Re$_{3}$N (P$\bar{6}$m2, hexagonal) was studied in PET-OMAD-S (machine-learned potential), where its mean atomic volume equals 12.1 A^3/atom.